DFT results

r²SCAN+rVV10 predicts that Sr3Ir4Sn4 (I-43m) has a net moment of 0.00 μB per atom. r2SCAN meta-GGA predicts that La2Ru2Al (No. 127) has a net moment of 0.00 μB per atom. r2SCAN meta-GGA predicts that Li2MgIr (No. 225) has a net moment of 0.00 μB per atom. r²SCAN+rVV10 predicts that Pb3Bi (No. 221) has a net moment of 0.00 μB per atom.